Computed values

Calculations on the He interstitial in Hf4N5 (space group I4/m) with r2SCAN yield a He binding energy (one added atom) of -0.82 eV, a lattice volume expansion due to a single helium interstitial of 1.3 Å3 and a total magnetic moment of the cell with one extra He atom relative to the pristine cell of 0.00 Bohr magnetons.

With r2SCAN, we obtain for the He interstitial in Hf2CN (space group R-3m) a He binding energy (one added atom) of -4.20 eV, a lattice volume expansion due to a single helium interstitial of 5.4 Å3 and a total magnetic moment of the cell with one extra He atom relative to the pristine cell of 0.00 Bohr magnetons.

With r2SCAN, we obtain for the He interstitial in V3SiC2 (space group P6_3/mmc) a He binding energy (one added atom) of -4.14 eV, a lattice volume expansion due to a single helium interstitial of 8.2 Å3 and a total magnetic moment of the cell with one extra He atom relative to the pristine cell of 0.00 Bohr magnetons.

With r2SCAN, we obtain for interstitial He in Nb10Ge7 (space group P-31m) a He binding energy (one added atom) of -2.96 eV, a lattice volume expansion due to a single helium interstitial of 5.4 Å3 and a total magnetic moment of the cell with one extra He atom relative to the pristine cell of 0.00 Bohr magnetons.

With r2SCAN, we obtain for the He interstitial in Mg5Ag3 (space group I4/mcm) (remark: in a cell of 16 atoms, sensitive to the k-mesh) a He binding energy (one added atom) of -2.03 eV.

Calculations on the He interstitial in 3R-CuRhO2 with r2SCAN (remark: in a cell of 16 atoms) yield a He binding energy (one added atom) of -1.03 eV and a lattice volume expansion due to a single helium interstitial of 3.2 Å3.

With r2SCAN, we obtain for the He interstitial in YRh4Ge6 (space group I-42m) a He binding energy (one added atom) of -1.49 eV, a lattice volume expansion due to a single helium interstitial of 4.1 Å3 and a total magnetic moment of the cell with one extra He atom relative to the pristine cell of 0.00 Bohr magnetons.

With PBEsol, we obtain for the He interstitial in HfNb5C6 (space group C2/m) a He binding energy (one added atom) of -5.26 eV, a lattice volume expansion due to a single helium interstitial of 5.6 Å3 and a total magnetic moment of the cell with one extra He atom relative to the pristine cell of 0.00 Bohr magnetons.

Calculations on the He interstitial in ζ-Ti4N3 with r2SCAN yield a He binding energy (one added atom) of -2.52 eV, a lattice volume expansion due to a single helium interstitial of 3.5 Å3 and a total magnetic moment of the cell with one extra He atom relative to the pristine cell of 0.00 Bohr magnetons.

Calculations on the He interstitial in WMo (space group Fd-3m) with r2SCAN yield a He binding energy (one added atom) of -5.76 eV, a lattice volume expansion due to a single helium interstitial of 6.3 Å3 and a total magnetic moment of the cell with one extra He atom relative to the pristine cell of 0.00 Bohr magnetons.

Calculations on the He interstitial in Fe7Co (space group Im-3m) with r2SCAN yield a He binding energy (one added atom) of -4.31 eV, a lattice volume expansion due to a single helium interstitial of 5.5 Å3 and a total magnetic moment of the cell with one extra He atom relative to the pristine cell of 0.21 Bohr magnetons.

Calculations on interstitial He in Y3Fe2Si3 (space group Cmcm) with r2SCAN (remark: in a cell of 32 atoms) yield a He binding energy (one added atom) of -1.25 eV and a lattice volume expansion due to a single helium interstitial of 3.8 Å3.

With r2SCAN, we obtain for the He interstitial in Ca4Ni3(CN)2C (space group C2/m) a He binding energy (one added atom) of -1.16 eV, a lattice volume expansion due to a single helium interstitial of 3.2 Å3 and a total magnetic moment of the cell with one extra He atom relative to the pristine cell of 0.00 Bohr magnetons.

With r2SCAN, we obtain for interstitial He in TaRuP (space group Pnma) a He binding energy (one added atom) of -4.56 eV, a lattice volume expansion due to a single helium interstitial of 6.6 Å3 and a total magnetic moment of the cell with one extra He atom relative to the pristine cell of 0.00 Bohr magnetons.

Calculations on the He interstitial in Ti3NbC (space group C2/m) with r2SCAN yield a He binding energy (one added atom) of -2.23 eV, a lattice volume expansion due to a single helium interstitial of 4.9 Å3 and a total magnetic moment of the cell with one extra He atom relative to the pristine cell of 0.00 Bohr magnetons.

With r2SCAN, we obtain for interstitial He in Ti4C3N (space group Pm-3m) a He binding energy (one added atom) of -5.33 eV, a lattice volume expansion due to a single helium interstitial of 6.4 Å3 and a total magnetic moment of the cell with one extra He atom relative to the pristine cell of 0.00 Bohr magnetons.

With r2SCAN, we obtain for the He interstitial in Rh2SnAs (space group P2_1/c) a He binding energy (one added atom) of -2.47 eV, a lattice volume expansion due to a single helium interstitial of 6.5 Å3 and a total magnetic moment of the cell with one extra He atom relative to the pristine cell of 0.00 Bohr magnetons.

With r2SCAN, we obtain for interstitial He in InN (space group F-43m) a He binding energy (one added atom) of -1.54 eV, a lattice volume expansion due to a single helium interstitial of 4.1 Å3 and a total magnetic moment of the cell with one extra He atom relative to the pristine cell of 0.00 Bohr magnetons.

Calculations on interstitial He in Ti3Se (space group Cmcm) with r2SCAN yield a He binding energy (one added atom) of -2.96 eV, a lattice volume expansion due to a single helium interstitial of 6.4 Å3 and a total magnetic moment of the cell with one extra He atom relative to the pristine cell of 0.00 Bohr magnetons.

With r2SCAN, we obtain for the He interstitial in Y2C2S (space group C2/c) a He binding energy (one added atom) of -1.73 eV, a lattice volume expansion due to a single helium interstitial of 7.4 Å3 and a total magnetic moment of the cell with one extra He atom relative to the pristine cell of 0.00 Bohr magnetons.

Calculations on interstitial He in Co7Ge (space group Pmm2) with r2SCAN yield a He binding energy (one added atom) of -4.49 eV, a lattice volume expansion due to a single helium interstitial of 9.1 Å3 and a total magnetic moment of the cell with one extra He atom relative to the pristine cell of 0.69 Bohr magnetons.

With r2SCAN+rVV10, we obtain for interstitial He in Cd2Zn2Te3Se (space group C2) a He binding energy (one added atom) of -0.39 eV, a lattice volume expansion due to a single helium interstitial of 3.7 Å3 and a total magnetic moment of the cell with one extra He atom relative to the pristine cell of 0.00 Bohr magnetons.

With r2SCAN, we obtain for the He interstitial in HgCd5O6 (space group C2/m) a He binding energy (one added atom) of -2.15 eV, a lattice volume expansion due to a single helium interstitial of 17.9 Å3 and a total magnetic moment of the cell with one extra He atom relative to the pristine cell of 0.00 Bohr magnetons.

Calculations on the He interstitial in Ti6CoAs2 (space group P-62m) with r2SCAN yield a He binding energy (one added atom) of -2.84 eV, a lattice volume expansion due to a single helium interstitial of 5.0 Å3 and a total magnetic moment of the cell with one extra He atom relative to the pristine cell of 0.28 Bohr magnetons.

With r2SCAN, we obtain for the He interstitial in InZr4N3 (space group P6_3/mmc) (remark: in a cell of 48 atoms) a He binding energy (one added atom) of -2.93 eV and a lattice volume expansion due to a single helium interstitial of 5.2 Å3.

With r2SCAN, we obtain for the He interstitial in Cu8Si (space group I4/mmm) a He binding energy (one added atom) of -3.97 eV, a lattice volume expansion due to a single helium interstitial of 11.6 Å3 and a total magnetic moment of the cell with one extra He atom relative to the pristine cell of 0.00 Bohr magnetons.

With r2SCAN, we obtain for the He interstitial in SrPt2O4 (space group I4_1/a) a He binding energy (one added atom) of -1.29 eV, a lattice volume expansion due to a single helium interstitial of 9.5 Å3 and a total magnetic moment of the cell with one extra He atom relative to the pristine cell of 0.06 Bohr magnetons.

With r2SCAN, we obtain for the He interstitial in rock-salt ScC (space group Fm-3m) (remark: in a cell of 16 atoms) a He binding energy (one added atom) of -2.76 eV and a lattice volume expansion due to a single helium interstitial of 3.8 Å3.

Calculations on the He interstitial in MgGa2GeN4 (space group I-42m) with r2SCAN (remark: in a cell of 16 atoms) yield a He binding energy (one added atom) of -2.00 eV and a lattice volume expansion due to a single helium interstitial of 3.7 Å3.

With r2SCAN, we obtain for interstitial He in Y3Pd2Ge3 (space group Cmcm) (remark: in a cell of 32 atoms) a He binding energy (one added atom) of -1.19 eV and a lattice volume expansion due to a single helium interstitial of 2.9 Å3.

With r2SCAN, we obtain for interstitial He in Ti2InN (space group P63/mmc) (remark: in a cell of 24 atoms) a He binding energy (one added atom) of -3.36 eV and a lattice volume expansion due to a single helium interstitial of 7.5 Å3.

Calculations on the He interstitial in pyrochlore Y2Ru2O7 with r2SCAN yield a He binding energy (one added atom) of -1.23 eV, a lattice volume expansion due to a single helium interstitial of 2.6 Å3 and a total magnetic moment of the cell with one extra He atom relative to the pristine cell of 0.00 Bohr magnetons.